Simulation summary

Lu₂PdO₄ in Cmce
functional: G0W0@r²SCAN
excess of the least direct gap over the band gap by G0W0 from r2SCAN: 0.07 eV